DFT results

Within r²SCAN, an O atom (bonded to 3 In and 1 Zn; 2.61 Å from the defect) at interstitial H (charge -1; as H on metal; nearest metals In at 1.9 Å, In at 1.9 Å, In at 2.1 Å, In at 3.0 Å and In at 3.2 Å) in amorphous In-Zn oxide (In:Zn = 5:1) (remark: such values missed their lab check; a learned potential made the glass; usually not the lowest form at this charge) is found to have a ¹⁷O quadrupolar coupling constant C_Q of -1.52 MHz and a ηQ of 0.31.